Simulation summary

According to MACE-MPA-0 (machine-learned potential), NiRuSi₂Ta₂ in No. 160 has a heat of formation of -0.32 eV atom⁻¹.

According to HSE06, a neutral nitrogen vacancy defect (site 4 of 6) in AsGa₄N₃ in No. 6 (32-atom cell, chemical potentials of the pure elements) (remark: doubtful: it includes the strain energy of another functional's geometry) has a formation enthalpy of 3.14 eV.